| Formula | Symmetry | System | Theory | Result |
|---|---|---|---|---|
| Ca₈Ni₃Pt | Pm | - | HSE06 hybrid DFT | D(E) averaged from about 0.4 eV below to about 0.4 eV above EF 0.476 states/eV per atom |
| Pd₈HgGe₂ | C2/m | - | DFT (PBEsol) | D(E) averaged from about 0.4 eV below to about 0.4 eV above EF 0.421 states/eV per atom |
| HfW₄Si₃C₈ | P3m1 | ε_biax = +1.5% in the (0001) plane | r2SCAN meta-GGA | D(E) averaged from about 0.4 eV below to about 0.4 eV above EF 0.426 states/eV per atom; strain energy Es 6.721 meV/atom; average in-plane stress (tensile positive) 5.715 GPa |
| Pd₂CoNiSb₈ | P1̄ | - | DFT-LDA | D(E) averaged from about 0.4 eV below to about 0.4 eV above EF 0.477 states/eV per atom |